1. Hf3Ta2Si3B [#193]: r2SCAN ΔHf -0.84 eV atom⁻¹
2. PdPtCdSn(131) surface [#63]: PBEsol surface energy σ 1.01 J m-2
3. K3NaCu4Se4 [#164], gap: HSE06, wavelength: 589, thickness: 500: HSE06 (with r2SCAN's spin-orbit coupling added) calculated band gap including spin-orbit coupling 1.33 eV, calculated difference between the minimum direct and fundamental band gaps including spin–orbit coupling 0.00 eV
4. BaMg2Si2 [I4/mmm]: r2SCAN mass density 3.37 g/cm3, energy above the convex hull of competing phases -9 meV atom⁻¹, atomization energy per atom 3.36 eV atom⁻¹, DOS at EF 0.15 per eV per atom
5. RuOs3P8 [#10]: r2SCAN atomic volume 14.7 Å3/atom
6. KBaNb5O9 [#99]: r2SCAN magnetic moment per atom 0.00 Bohr magnetons per atom
7. Sr2BiAlO6 [#14]: r2SCAN ΔHf -2.48 eV atom⁻¹
8. InGaO3 [#33]: r2SCAN calculated energy gap 2.22 eV; vs measured: InGaO3 (β-Ga2O3 type, C2/m): band gap 3.3 eV (approximate)
9. Zn3RuW4O16 [#13]: r2SCAN+U G-modulus 62 GPa, modulus of elasticity in tension 167 GPa
10. Na2ZnF4 [#227]: r2SCAN position of the strongest Raman peak above 50 cm⁻¹ 488 1/cm, scattering efficiency S of the strongest band at Raman shifts above 50 cm⁻¹ 9.8 10⁻⁹ per cm and steradian, total Raman efficiency S_tot for shifts above 50 cm⁻¹ without LO lines 16.1 10⁻⁹ per cm and steradian, area of the most intense Raman band as a percentage of the total spectral area 61 %, maximum zone-center phonon frequency without the nonanalytic correction 488 1/cm
11. Ir7PtBe2Ga6 [P4mm], (114) surface: r2SCAN surface energy σ 1.60 J m-2
12. LiCdAlTe3 [#8]: HSE06 magnetic moment per atom 0.00 Bohr magnetons per atom